Simulation summary

| crystal | symmetry | case | theory | remark | Em in the (001) plane [eV] | E_saddle,max (solute hops) − E_min (solute–vacancy pair) [eV] |
|---|---|---|---|---|---|---|
| AlCV2 | P6_3/mmc | scandium diffusing by the vacancy mechanism, on Al's site, paired with a vacancy of Al | r2SCAN meta-GGA | not checked against measurements; an upper bound; activation energies built on it missed their lab check | 0.91 | 0.75 |